Simulation summary

Ni12AlP3 [P4/mmm] (at 6 GPa) was studied in MACE-MPA-0 (machine-learned potential), where its volume equals 10.6 Å^3/atom.
Ag₃Cu₃P₂S₈ [P1, no. 1] was studied in PET-OMat-S (machine-learned potential), where its volume equals 19.6 Å^3/atom.